Calculated properties

Calculations on Ge2 O10 Si3 (C2, #5) with HSE06@PBE yield a computed smallest direct gap of 6.603 eV.
Calculations on Hf2 O6 Ti1 (Immm, #71) with DFT-PBEsol yield a lattice constant a of 3.526 Å, a lattice constant b of 4.962 Å, a lattice constant c of 10.47 Å, a density of 9.080 g/cm³, a mean distance to the nearest neighbour of 2.113 Å and a shortest distance from Ti to its first shell of neighbours of 2.091 Å.
Calculations on Cr2SbBi (P-6m2) with DFT-PBE yield a density of states within about 0.2 eV of the Fermi level of 0.583 states/eV per atom, a mean Fermi velocity of 4.168 10⁵ m/s, a spin polarisation near the Fermi level of 50.47 % and a largest spin moment on one atom of 3.034 μB.
Calculations on Cu1 Fe2 Ni1 (P3m1, #156) with DFT-PBE yield a volume of 11.7 Å³/atom.
Calculations on Ba2 La1 O6 Ta1 (C2/m, #12) (+2% isotropic strain within the (001) plane) with DFT-PBEsol yield a hole mass (harmonic mean over directions) of 1.880 m_e, an energy relative to the unstrained cell of 6.564 meV/atom and a mean in-plane stress, positive in tension of 3.405 GPa.
Calculations on HfZrNbN3 (P-3m1) (+3% biaxial strain in the (0001) plane) with DFT-PBE yield a density of states within about 0.4 eV of the Fermi level of 0.358 states/eV per atom.
Calculations on In4 S2 Se1 Te1 (P3m1, #156) with DFT (LDA) yield a bulk modulus of 31 GPa.
Calculations on Ge7 Se8 Sn1 (Cm, #8) (+0.8% isotropic strain within the (001) plane) with r²SCAN+rVV10 yield a mean electron mass of 0.25 m_e.
With DFT-PBEsol, we obtain for As1 Ca2 Hg2 Sb1 (P4mm, #99) a density of states within about 0.2 eV of the Fermi level of 0.138 states/eV per atom.
Calculations on O6 Sr2 Ti1 Zr1 (I4/m, #87) (+1% [001] uniaxial strain, lateral dimensions fixed) with DFT-PBEsol yield a lowest optical phonon at the zone centre (negative if imaginary) of 21.28 cm⁻¹, a mean electronic relative permittivity of 5.383, a long-wavelength refractive index (mean over directions) of 2.320 and a birefringence (extraordinary less ordinary index) of 0.013.
Calculations on As1 In3 Sb2 (C2221, #20) with r²SCAN+D4 (remark: doubtful: it includes the strain energy of another functional's geometry) yield an energy relative to the I-4m2 order of -7.018 meV/atom.
With DFT (LDA), we obtain for Al1 C1 Nb1 Ti1 (P-6m2, #187) (+1.6% isotropic strain within the (0001) plane) a volume of 13.9 Å³/atom.